r²SCAN predicts that a Si-for-O substitution in monoclinic hafnium dioxide (space group P21/c, #14) (Wyckoff 4e, neighbour shell 3 × Hf + 1 × O, d_avg = 2.19 Å) has a nearest-neighbour distance dNN of Si (neighbour: Hf), charge -4 of 2.40 Å and a Si off-site displacement, q = -4 of 1.29 Å.